DFT results

r2SCAN+rVV10 predicts that Rh_{Ni} in L12 PtNi3 (space group Pm-3m) (sublattice concentration 1/24) (remark: doubtful: it includes the strain energy of another functional's geometry) has a substitution energy of 0.2 eV.